| Formula | System | Method | Remark | Result |
|---|---|---|---|---|
| pristine β-Si<sub>3</sub>N<sub>4</sub>(0001) | band of the antisymmetric deformation of CH3 bonded to N (4 modes per cell) at the reacting site after the step SiMe3(NMe2) → SiMe3* + NMe2*, 1.5 nm² cell | rev-vdW-DF2 | not checked against measurements; the product may have lower forms | infrared intensity (per cell, field normal to the surface) 16 km/mol |
| 4H-SiC(0001) with 1 ML of H atop the surface Si atoms | band of the antisymmetric deformation of CH3 bonded to Si (6 modes per cell) at the reacting site after the step Si-H* + SiMe3(NMe2) → Si-SiMe3* + HNMe2, 1.0 nm² cell | r2SCAN+rVV10 | not checked against measurements; the product may have lower forms | infrared intensity (per cell, field normal to the surface) 4.5 km/mol |
| Si(100)-(2×1), with one H on each dimer atom | band of the umbrella of CH3 bonded to O (2 modes per cell) at the reacting site after the step Si-H* + SiPh(OMe)3 → Si-SiPh(OMe)2* + MeOH, 1.2 nm² cell | DFT-PBEsol | not checked against measurements; the product may have lower forms; rough, from few k-points | infrared intensity (per cell, summed over both in-plane directions) 43 km/mol |
| AlN(10-10), with one NH2 on each top Al and one H on each top N | band of the symmetric N-H stretch of weakly hydrogen-bonded NH2 bonded to Al (2 modes per cell) at the reacting site before the step N-H* + N-Hf(NH2)3* → (N)2Hf(NH2)2* + NH3 (earlier: HfCl4 binds at N-H and loses Cl as HCl, then NH3 replaces the grafted group's Cl with NH2, releasing HCl (three times)), 0.9 nm² cell | rev-vdW-DF2 | not checked against measurements | infrared intensity (per cell, field normal to the surface) 14 km/mol |
| zinc-blende ZnS(110) with 1 ML of H<sub>2</sub>S (one per surface Zn), one-third dissociated into SH and H | band of the S-H stretch of weakly hydrogen-bonded SH2 bonded to Zn (the lower in wavenumber of 2 such; one mode per cell) at the reacting site before the step S-H* + MoO2Cl2 → S-MoO2Cl* + HCl, 1.2 nm² cell | rev-vdW-DF2 | not checked against measurements | infrared intensity (per cell, field normal to the surface) 2.1 km/mol |
| OH-terminated amorphous InGaZnO<sub>4</sub> (6.9 OH nm⁻²) | band of the O-H stretch of OH bonded to Ga and Mo (one mode per cell) at the reacting site before the step O-MoO2Cl* + H2O → O-MoO2(OH)* + HCl (earlier: MoO2Cl2 binds at O-H and loses Cl as HCl), 1.2 nm² cell | DFT-PBEsol | not checked against measurements; one small patch, and a learned potential made the glass | infrared intensity (per cell, field normal to the surface) 18 km/mol |
| HfO<sub>2</sub>(001) (monoclinic, hydroxylated, 7.6 bridging OH/nm²) | band of the O-H stretch of OH bonded to two Hf (4 modes per cell), 1.1 nm² cell | DFT-PBEsol | not checked against measurements | infrared intensity (per cell, field normal to the surface) 42 km/mol |
| hydroxylated α-cristobalite SiO<sub>2</sub>(101) (single silanols, 4.9 OH/nm²) | band of the bend of OH bonded to Si (the higher in wavenumber of 2 such; one mode per cell) at the reacting site after the step Ru(chd)(CO)3 → Ru(chd)(CO)2* + CO (chd = 1,3-cyclohexadiene), 1.6 nm² cell | rev-vdW-DF2 | not checked against measurements; the product may have lower forms | infrared intensity (per cell, field normal to the surface) 1.5 km/mol |
| clean Ru(0001) | band of the Mo-O stretch of O bonded to Mo (one mode per cell) at the reacting site after the step MoO2Cl* → MoO2* + Cl* (earlier: MoO2Cl2 dissociates at its bond to Cl), 1.0 nm² cell | r2SCAN+rVV10 | not checked against measurements; the product may have lower forms | infrared intensity (per cell, field normal to the surface) 83 km/mol |
| clean Co(0001) | band of the antisymmetric C-H stretch of CH3 bonded to C (2 modes per cell) at the reacting site after the step EtSH → SEt* + H* (EtSH dissociates at a bond to H), 0.8 nm² cell | DFT-PBEsol | not checked against measurements; the product may have lower forms | infrared intensity (per cell, field normal to the surface) 4.8 km/mol |
| clean Cu(111) | band of the bend of CH bonded to two C and Ru (the 5th highest in wavenumber of 6 such; 2 modes per cell) at the reacting site after the step RuCp2 → Ru(C5H5)* + C5H5*, 0.9 nm² cell | r2SCAN+rVV10 | not checked against measurements; the product may have lower forms | infrared intensity (per cell, field normal to the surface) 0.2 km/mol |
| bare Ir(111) | band of the Mo-Cl stretch of Cl bonded to Mo (one mode per cell) at the reacting site after the step MoO2Cl2 → MoO2Cl* + Cl*, 1.0 nm² cell | DFT-PBEsol | not checked against measurements; the product may have lower forms | infrared intensity (per cell, field normal to the surface) 45 km/mol |
| Ge(100)-(2×1), with one SH and one H on each dimer, and every SH on the same side of the row | band of the Ge-S stretch of SH bonded to Ge (2 modes per cell) at the reacting site before the step S-H* + SiMe3(NMe2) → S-SiMe3* + HNMe2, 1.3 nm² cell | DFT-PBEsol | not checked against measurements; rough, from few k-points | infrared intensity (per cell, summed over both in-plane directions) 12 km/mol |
| hydroxylated α-Al2O3(0001), with 15.3 bridging OH per nm² | band of the rock of CH2 bonded to C and Ru (mixed with the twist of CH2 bonded to C and Ru; rock of CH3 bonded to C; the highest in wavenumber of 3 such; one mode per cell) at the reacting site after the step Ru(dmbd)(CO)3 → Ru(dmbd)(CO)2* + CO (dmbd = 2,3-dimethylbutadiene), 1.4 nm² cell | DFT-PBEsol | not checked against measurements; the product may have lower forms | infrared intensity (per cell, field normal to the surface) 0.0 km/mol |
| Si<sub>0.5</sub>Ge<sub>0.5</sub>(100) in which the dimer Si carries OH and the dimer Ge carries H, alternating sides along the row | band of the O-H stretch of OH bonded to Si (one mode per cell) at the reacting site after the step O-H* + Hf(NMe2)4 → O-Hf(NMe2)3* + HNMe2, 1.2 nm² cell | r2SCAN+rVV10 | not checked against measurements; one random arrangement of the alloy; the product may have lower forms | infrared intensity (per cell, field normal to the surface) 9.5 km/mol |
| MgO(111) with a bridging OH density of 13.1 nm⁻² | band of the antisymmetric C-H stretch of CH3 bonded to N (3 modes per cell) at the reacting site after the step O-H* + Hf(NMe2)4 → O-Hf(NMe2)3* + HNMe2, 0.9 nm² cell | r2SCAN+rVV10 | not checked against measurements; the product may have lower forms | infrared intensity (per cell, field normal to the surface) 5.3 km/mol |